We ran r2SCAN meta-GGA on the Zn_Ga–V_N pair in GaN (charge state +2) (remark: such values missed their lab check, which had only other elements) and found that its mean initial-state Ga 2p binding energy shift of 2 atoms at 2.9 Å from the defect centre, relative to the pristine crystal is 1.76 eV, its ΔE_B(Ga 2p) w.r.t. perfect bulk (initial-state approx., 1 atom, 3.0 Å from defect center) is 1.66 eV, its mean initial-state Ga 2p binding energy shift of 2 atoms at 3.7 Å from the defect centre, relative to the pristine crystal is 0.43 eV and its mean initial-state Ga 2p binding energy shift of 2 atoms at 3.9 Å from the defect centre, relative to the pristine crystal is 0.46 eV.